First-principles data

Q: What does r²SCAN give for an In atom (bonded to 6 O; 3.37 Å from the defect) at an O vacancy holding one H (charge -1; as H on metal; the missing O was bonded to 3 In; nearest metals In at 1.4 Å, In at 2.2 Å, In at 2.6 Å, In at 3.6 Å and Ga at 3.8 Å) in In-Ga-Zn oxide (amorphous, 4:1:1 metal atomic ratio) (remark: such values missed their lab check, which had only other elements; a learned potential made the glass; metals trap two of the electrons, and in HSE06 such forms are almost never as stable as charge +1; includes a lasting rearrangement of the glass)?
A: The quadrupole coupling C_Q of ¹¹⁵In is -160 MHz and the field-gradient asymmetry η is 0.72.

Q: What does r2SCAN+rVV10 give for the reaction Ga(C2H5)* + 2 F* → GaF2(C2H5)(g) at the added Ga atom (originally bonded to 6 F) on GaF3(01-12) surface with one added formula unit of GaF3 (surface unit cell of 2.01 nm²) (remark: not checked against measurements)?
A: The desorption energy of the etch product is 3.05 eV.

Q: What does HSE06-D3(BJ)//r2SCAN+rVV10 with a ωB97M-V cluster correction give for the etch step (*N)SiF3 + Cl(g) → *N• + SiClF3(g) (Cl• breaking the last Si-N back bond, from the Si side; once the site has reacted with 2 HF) on β-Si3N4(0001) with 6.0 F and 6.0 NH per nm² (1.50 nm² cell) (remark: not checked against measurements)?
A: The desorption energy of the gaseous product is 0.40 eV.

Task: estimate the DD-r2SCAN result for nitrogen incorporated on the oxygen sublattice (N_O) in cubic yttrium(III) oxide (Ia-3) (total spin moment of 0 μB in the +1 charge state and 1 μB in the 0 charge state) (remark: one charge is never the lowest (negative U); the spin is unsure; a lower electronic state was found; the carrier changes its orbital on the way; one vibration describes it poorly; from an extrapolated curve; such barriers missed their lab check, and real ones can be far lower).
Answer: classical capture barrier from the configuration-coordinate curves (electron capture at charge +1) 0.00 eV

Task: estimate the HSE06 on r2SCAN geometries result for an O atom (bonded to 3 In at 2.02 to 2.12 Å) in In2O3 (amorphous) (pristine, quenched model 7) (remark: such values missed their lab check; a learned potential made the glass).
Answer: quadrupole coupling C_Q of ¹⁷O 5.63 MHz

Q: What does HSE06 on r2SCAN geometries give for a Zn atom (bonded to 4 O; 3.84 Å from the defect) at an O vacancy holding one H (charge +1; as H on metal; the missing O was bonded to 1 In and 2 Zn; nearest metals Zn at 1.7 Å, Zn at 1.9 Å, In at 2.2 Å, Zn at 3.3 Å and Zn at 3.5 Å) in amorphous In-Zn oxide (In:Zn = 1:1) (remark: such values missed their lab check; a learned potential made the glass)?
A: The quadrupole coupling C_Q of ⁶⁷Zn is 24.2 MHz.

Task: estimate the HSE result for interstitial H near the interface of Al2O3 on In-terminated InP(001) (6.1 Å into the InP from interface 2, the lower cation-terminated (001) face of InP against Al2O3, bonded to 1 P at charge +1, bonded to 1 In at charge -1) (remark: one site in one model; shallow levels aren't counted; its depth differs with its charge).
Answer: stable charge with the Fermi level at the VBM of InP 1 e and stable charge with the Fermi level at the CBM of InP -1 e

Q: What does LAK on r2SCAN geometries give for an O atom (bonded to 4 Zn; 3.76 Å from the defect) at interstitial H (charge +1; as a hydroxyl; nearest metals Zn at 2.3 Å, Zn at 2.4 Å, Zn at 2.6 Å, Zn at 2.7 Å and Zn at 2.8 Å) in amorphous In-Zn-O with In:Zn = 1:5 (remark: such values missed their lab check; a learned potential made the glass; includes a lasting rearrangement of the glass)?
A: The quadrupole coupling C_Q of ¹⁷O is -2.01 MHz.

Q: What does r2SCAN on HSE06 geometries give for gallium incorporated on the silicon sublattice neighboring magnesium incorporated on the silicon sublattice (Ga_Si–Mg_Si) in 4H-carborundum (4H polytype, charge 0, spin 3/2, on the hexagonal site of Si and the quasi-cubic site of Si, about Cs symmetry, nucleus: C with 3 Si at 1.85 to 1.87 Å and 1 Mg at 2.12 Å, 3.52 Å from the atom with the most spin, mean of 2 alike) (remark: in a test radical the isotropic part was over 25% off the all-electron value)?
A: The isotropic ¹³C hyperfine coupling a is 19.6 MHz and the axial ¹³C hyperfine coupling b (A∥ = a + 2b) is 13.2 MHz.

Q: What does RPBE//rev-vdW-DF2 give for Pt(CH3)3Cp adsorbed on Si-terminated PtSi(011) (axes b < a < c) precovered with 2.5 H per nm² (1.58 nm² surface supercell) (remark: the same calculation in rev-vdW-DF2 missed its lab check on clean surfaces)?
A: The formation energy (against Pt(CH3)3Cp(g)) is 0.19 eV and the change in adsorption energy from the clean surface (positive if weaker) is 0.07 eV.

Q: What does r2SCAN+rVV10//rev-vdW-DF2 give for the loss of one F atom from adsorbed RhF6 to the Rh(111) surface, leaving RhF5* and F*, at a zinc precoverage of 15.9 atoms per nm² (1.01 nm² surface supercell) (remark: the same calculation in rev-vdW-DF2 missed its lab check on clean surfaces' barriers; the slab's lower magnetic state isn't used; it binds differently on the clean surface; further bonds break past the saddle)?
A: The energy of the transition state less that on the clean surface, both relative to the gas is -1.34 eV.

Q: What does GGA-PBEsol give for the band of the B-F stretch of F bonded to B and Mo (one mode per cell) at the reacting site before the step F* + BF2* → BF3 (earlier: BF3 dissociates at its bond to F) on Mo(110) with no preadsorbed species (1.1 nm² supercell) (remark: such values missed their lab check in r2SCAN+rVV10)?
A: The harmonic wavenumber is 948 cm-1.

Task: estimate the RPBE//r2SCAN+rVV10 result for the etch step (*Si)2SnF2 → the surface without it + SnF2(g) (SnF2 leaving; once the site has reacted with 1 F2; Sn in place of the reacting Si atom) on F-Si(100) surface (2×1, 1 F on each dimer atom) (1.18 nm² supercell) (remark: r2SCAN+rVV10 missed its lab check on desorption).
Answer: reaction energy (to the separated products) 0.62 eV

Q: What does HSE give for Pt on Zr's site in monoclinic ZrO2 (P21/c) (charge +1, spin 1/2, about C1 symmetry, nucleus: O with 1 Pt at 1.96 Å and 2 Zr at 2.06 to 2.18 Å, 2.71 Å from the atom with the most spin)?
A: The principal ¹⁷O hyperfine value (smallest in size) is 0.85 MHz, the principal ¹⁷O hyperfine value (middle in size) is 1.52 MHz, the principal ¹⁷O hyperfine value (largest in size) is -9.27 MHz and the core-polarization part of the isotropic ¹⁷O hyperfine coupling is 2.15 MHz.

Task: estimate the GGA-PBEsol result for the band of the Ru-C stretch of C bonded to O and Ru (mixed with the skeletal bend at C bonded to O and Ru; skeletal bend at Ru bonded to six C and O; one mode per cell) at the reacting site after the step Ru(chd)(CO)3 → Ru(chd)(CO)2* + CO (chd = 1,3-cyclohexadiene) on α-Al2O3(0001) (hydroxylated, bridging OH: 15.3 nm⁻²) (1.4 nm² supercell) (remark: not checked against measurements; the product may have lower forms).
Answer: infrared intensity (per cell, field normal to the surface) 11 km/mol

Task: estimate the ωB97M-V//r2SCAN+rVV10 result for CO2 adsorption on OH- and H-covered Ge(100)-2×1, one OH and one H per dimer, all OH on the same side of the row (intact molecule, surface coverage 0.78 nm^-2) (remark: not checked against measurements).
Answer: adsorption energy (negative if bound) -0.33 eV

Q: What does r²SCAN give for an O atom (neighbours Ga at 1.87 Å (which has 4 O), In at 2.04 Å (5 O), In at 2.04 Å (4 O); 2.4 Å from the defect) at an O vacancy holding one H (charge +1; as H on metal; the missing O was bonded to 4 In; nearest metals In at 2.1 Å, In at 2.3 Å, In at 2.3 Å, In at 2.5 Å and In at 3.1 Å) in In-Ga-Zn oxide (amorphous, 3:1:1 metal atomic ratio) (remark: such values missed their lab check; a learned potential made the glass)?
A: The quadrupole coupling C_Q of ¹⁷O is 5.47 MHz and the field-gradient asymmetry η is 0.37.

Q: What does GGA-PBEsol give for chlorine grain-boundary diffusion along the CSL Σ5 (210)[001] symmetric tilt boundary in face-centred cubic copper (remark: the same calculation in r2SCAN missed its lab check)?
A: The activation energy including any defect formation (along [001]) is 0.90 eV and the activation energy including any defect formation (along [1-20]) is 1.19 eV.

Q: What does ωB97M-V//ωB97X-D3(BJ) give for gaseous RuCl2F2?
A: The energy of the triplet relative to the quintet is 2.4 kJ/mol and the energy of the singlet relative to the quintet is 2.2 kJ/mol.

Q: What does ωB97X-D3(BJ) give for the gas-phase protolytic ligand exchange SiF(CH3)2(N(CH3)2) + HF → SiF2(CH3)(N(CH3)2) + CH4?
A: The Si-F distance (new bond in the first product) is 1.60 Å, the Si-F Mayer bond order (new bond in the first product) is 1.10, the Hirshfeld charge on the Si in the first product is 0.52 e, the H-C distance (new bond in the second product) is 1.10 Å and the H-C Mayer bond order (new bond in the second product) is 1.00.

Task: estimate the r²SCAN result for Cl interstitial in 1:1:2 (In:Ga:Zn) amorphous In-Ga-Zn oxide (site-averaged) (remark: a learned potential made the glass; not checked against measurements; a lower hop is often missed; one hop doesn't show how mobile it is).
Answer: lowest single-hop barrier (charge -1, Cl moves to another place) 1.49 eV

Q: What does transition-state theory on r2SCAN+rVV10 give for a single Au adatom at a square-microfacet (A-type) step on the Ag(111) surface (remark: this method missed its lab check on barriers; only a scale, as the barrier is under 3 kT)?
A: The rate per path of hopping on the terrace (100 °C) is 9.5e+10 s⁻¹, the rate per path of hopping on the terrace (250 °C) is 1.9e+11 s⁻¹ and the rate per path of hopping on the terrace (400 °C) is 2.9e+11 s⁻¹.

Q: What does RPBE//rev-vdW-DF2 give for CH3CH2OH(ads) → CH2CH2OH(ads) + H(ads) on acetylacetonate-covered Ru(0001) (2.5 ligands/nm²) (1.59 nm² cell, acac: acetylacetonate) (remark: the reactant is unbound in this method, so this means little)?
A: The activation barrier from the adsorbed reactant is 0.93 eV.

Task: estimate the optB88-vdW//rev-vdW-DF2 result for the reaction Ni(acac)2* + H* → Ni(acac)* + Hacac* on Ni/Si-terminated NiSi(010) (axes b < a < c) (Hacac: acetylacetone (enol), acac: acetylacetonate) (remark: the same calculation in rev-vdW-DF2 missed its lab check; the surface itself rearranges; a lower minimum lies just before the saddle; only an estimate, as no saddle converged).
Answer: activation barrier from the separately adsorbed reactants 1.22 eV